Computed values

Crystal & Symmetry & Case & Theory & Remark & Result \\
\hline
interstitial Sr atom in hydrogenated amorphous silicon containing 10 at.% hydrogen & - & defect charge +2, E_F at mid-gap, mean over cells (lowest-energy site in each) & r²SCAN & not checked against measurements; a learned potential made the glass; the glass settled further in some cells & solution energy referenced to bulk Sr -1.69 eV; solution energy relative to a free strontium atom -3.52 eV \\
4H-silicon carbide & P63mc & gold-for-silicon substitution, 4H polytype, charge 0, spin 3/2, on the hexagonal site of Si, about C3v symmetry, nucleus: C with 3 Si at 1.85 Å and 1 Au at 2.13 Å, 2.13 Å from the atom with the most spin & HSE & - & isotropic HFCC for ¹³C 14.5 MHz; ¹³C anisotropic hyperfine parameter b (A∥ = a + 2b) 10.6 MHz; Voronoi spin population of the atom 0.385 electrons; PAW-sphere s spin population of the atom 0.013 electrons; p-projected spin magnetization within the atom's PAW sphere 0.199 electrons \\